Simulation summary

crystal, system, functional, largest atomic spin magnetic moment [μ_B]
CrCl₃, "ultrathin sheet, constrained to the CrBr₃ lattice", HSEsol, 3.021